Computed values

With DFT-r2SCAN, we obtain for Al4Fe5Si in #123 (remark: doubtful: it relaxed to a cell whose proportions differ from the given one's by over 8%) a DOS within ~0.2 eV of E_F of 0.560 states/eV per atom, a spin polarization around the Fermi energy of -17.99 %, a Hill-averaged shear modulus G_H of 97.51 GPa, a Hill-averaged Young's modulus of 221.6 GPa, an elastic stiffness coefficient c11 of 250.7 GPa and an elastic stiffness coefficient c12 of 50.12 GPa.
With MS-B86bl, we obtain for a two-dimensional structure of ReSeTe in #2 (1L) an electron affinity of 3.62 eV.
Calculations on Cu4Ag4Pt3Ru3 in #2 with optB88-vdW (remark: doubtful: it includes the strain energy of another functional's geometry) yield a formation energy of 0.16 eV per atom.
With AM05, we obtain for the (11-20) surface of Sn2CuAuPd in #156 (slab thickness = 4.4 Å) (remark: doubtful) a DOS within ~0.2 eV of E_F of 0.464 states/eV per atom.
With DFT-PBEsol, we obtain for the (101) surface of Ga6Sn in P4/nbm (11.8 Å film) a specific surface energy of 0.59 J/m².
Calculations on the (100) surface of Zn6S5Te in #5 (slab thickness = 5.8 Å) with DFT-PBEsol yield a specific surface energy of 0.54 J/m².
Calculations on a neutral vacancy on the Ti sublattice (next to 2 In and 10 Ti) in InTi5 in #189 (36-atom supercell) with r2SCAN+SOC yield a DOS within ~0.4 eV of E_F of 1.018 states/eV per atom.
Calculations on the (110) surface of Sc2NO in #15 (slab thickness = 9.5 Å) with r2SCAN+rVV10 yield a DOS within ~0.2 eV of E_F of 0.311 states/eV per atom.
Calculations on NaIBr3 in #2 with DFT-PBEsol yield a lattice parameter a of 6.116 Å, a unit cell dimension b of 7.440 Å, a unit cell dimension c of 8.560 Å, a mass density of 3.764 g/cm^3, a mean nearest-neighbour distance of 2.701 Å and a closest atom–atom distance of 2.472 Å.
Calculations on the (001) surface of Sc2Y3 in #15 (slab thickness = 8.3 Å) with DFT (LDA) yield a DOS within ~0.2 eV of E_F of 2.103 states/eV per atom.
With DFT-HSE06, we obtain for La replacing Ba (next to 12 Ba) in ordered Ba0.75Sr0.25 in #187 (sublattice concentration 1/27) a ΔE_sub of 0.69 eV.
Calculations on Y substituting for Hf in HfCrPt6 in P4/mmm (1 in 4) with HSE12s yield a DOS within ~0.4 eV of E_F of 0.416 states/eV per atom, a spin polarization around the Fermi energy of -17.70 %, a total spin magnetic moment of the cell of 19.93 μB and a maximum site-projected spin moment of 3.572 μB.
Calculations on the (0001) surface of D024 TiPt3 in P63/mmc (4.5 Å film) with r2SCAN+D3(BJ)-ATM+SOC yield a DOS within ~0.2 eV of E_F of 1.203 states/eV per atom.
With DFT-r2SCAN, we obtain for Ti replacing vanadium (site 3 of 3) in Al2V3HfC2 in #156 (sublattice concentration 1/12) a lattice parameter a of 2.988 Å, a unit cell dimension c of 13.52 Å, an avg. dopant–NN distance (3 neighbors) of 2.094 Å and a volume change per atom of 0.830 %.
Calculations on PtRu4 in #194 with DFT-HSE06 yield an elastic stiffness coefficient c33 of 603.6 GPa, an elastic stiffness coefficient c44 of 119.8 GPa and a VRH Poisson's ratio of 0.304.
With DFT-PBEsol, we obtain for Zn3Au4Ti in #123 a DOS within ~0.4 eV of E_F of 0.493 states/eV per atom.
With PET-OMat-S (machine-learned potential), we obtain for CaBa5 in #123 a formation energy of 0.01 eV per atom.
With r2SCAN+D3(BJ), we obtain for the (100) surface of CuLi5O4 in #2 (slab thickness = 9.9 Å) an electron affinity of 3.06 eV.
With MGGAC, we obtain for a thin (001)-oriented layer of Pt2Rh (~12 Å thick) a work function φ of 5.48 eV.
With DFT (LDA), we obtain for a two-dimensional structure of Pt4HfS2Se8 in #8 (2-layer) (remark: doubtful) an electron affinity of 5.11 eV.
With AM05, we obtain for the (10-11) surface of Au2Ti2C in #166 (slab thickness = 10.5 Å) a DOS within ~0.2 eV of E_F of 0.557 states/eV per atom.
With DFT-HSE06, we obtain for N replacing O (site 1 of 3) in Ga2SrO4 in #40 (sublattice concentration 1/24) (remark: doubtful) a calculated largest E_g near the Fermi energy of 2.611 eV. In the lab, undoped Ga2SrO4 (phase not stated) shows an optical gap of 4.7 eV (optical absorption).
Calculations on the (10-10) surface of In3Pt2Ca3 in #189 (slab thickness = 12.7 Å) with HSEsol yield a work function φ of 2.98 eV.
Calculations on the (110) surface of ZrCuTlSe3 in #63 (slab thickness = 3.7 Å) with DFT-r2SCAN yield a calculated VBM–CBM gap of 0.37 eV.